Computed values

Task: estimate the HSE06-D3(BJ)//r2SCAN+rVV10 result for the reaction Si(nPr)Cl3 → SiC3H7Cl2* + Cl* (Si(nPr)Cl3 = trichloro(propyl)silane) on amorphous Al2O3 with 7.2×10¹⁴ OH/cm² (1.11 nm² surface unit cell) (remark: not checked against measurements; one patch of a glass that a learned potential made; other bonds change too; the slab has a lower form).
Answer: reaction energy (from the separated reactants to the adsorbed products, with the surface annealed) -1.67 eV

Q: What does r2SCAN+rVV10//rev-vdW-DF2 give for adsorbed AlH3(N(CH3)3) on NiAl(110) with Al/Ni termination (remark: the same calculation in rev-vdW-DF2 missed its lab check)?
A: The adsorption energy (negative if bound) is -2.34 eV and the formation energy (against Al(s), CH4(g), NH3(g) and H2(g)) is 0.59 eV.

Q: What does rev-vdW-DF2 give for an ordered monolayer of the phosphonic acid C12H27O3P (R-PO(OH)2 → RPO3* + H2, R = dodecyl) on clean Mo(110) (4.09 molecules per square nanometre, with 2 in the computational cell) (remark: this kind of calculation missed its lab check)?
A: The monolayer thickness (from the uncoated surface's top atom to the molecules', not counting H) is 14.1 Å.

Q: What does ωB97M-V without VV10//ωB97X-D3(BJ) give for gaseous BrF4 (name: bromine tetrafluoride) (remark: not checked against measurements)?
A: The mean static electronic polarizability is 5.74 Å³.